Simulation summary

atomic F adsorbed on Ru(0001) precovered with 3.9 CN per nm² (1.02 nm² cell) was studied in rev-vdW-DF2, where its shortest bond from adsorbate F to surface Ru equals 1.93 Å.